At the LDA level, C$_3$Ge$_2$Si (P3m1) shows an average volume per atom of 11.5 Å³ per atom.

At the SevenNet-0+D3(BJ) (machine-learned potential) level, CdHg$_4$Se$_5$ (I$\bar{4}$m2) shows an average volume per atom of 29.4 Å³ per atom.